{"formula": "Pb2CdS3", "sg": "Immm, #71", "case": "(001) in-plane biaxial strain of +3%", "xc": "r²SCAN", "unit-cell parameter a [Å]": 4.177, "lattice constant b [Å]": 6.073, "c [Å]": 12.04, "density [g cm⁻³]": 6.774, "average nearest-neighbor distance [Å]": 2.821, "shortest Cd–neighbor distance in the first coordination shell [Å]": 2.749}
{"formula": "KNaPb2Br6", "sg": "R3", "xc": "HSE06+BSE", "n(589 nm) with excitonic effects": 2.463}
{"formula": "Ag3Ga2", "sg": "P-3m1, #164", "xc": "r²SCAN", "remark": "without LO-TO splitting", "highest optical phonon frequency at Γ [cm^-1]": 179}
{"formula": "ordered Ga0.5Al1.5BSb3", "sg": "P3m1, #156", "xc": "r²SCAN", "density [g cm⁻³]": 4.895, "average nearest-neighbor distance [Å]": 2.482, "unit-cell parameter a [Å]": 4.151, "c [Å]": 20.52, "mean distance between the Sb site and its first-shell neighbors [Å]": 2.548}
{"formula": "ordered PbZnS0.5Se1.5", "sg": "Pm, #6", "xc": "MACE-MPA-0 (machine-learned potential)", "remark": "without LO-TO splitting", "highest optical phonon frequency at Γ [cm^-1]": 242}
{"formula": "Y2RuSi", "sg": "Amm2", "xc": "PET-OMAD-S (machine-learned potential)", "K_0 [GPa]": 88}
{"formula": "AlZr2Sn", "sg": "I4/mmm, #139", "xc": "r2SCAN-L", "volume per atom [Å³ per atom]": 21}
{"formula": "Ba4Sr6PdPt", "sg": "C2/m", "xc": "r²SCAN", "density [g cm⁻³]": 3.742, "average nearest-neighbor distance [Å]": 3.476, "unit-cell parameter a [Å]": 7.508, "lattice constant b [Å]": 22.59, "c [Å]": 7.508, "β angle of the conventional unit cell [degrees]": 106.3}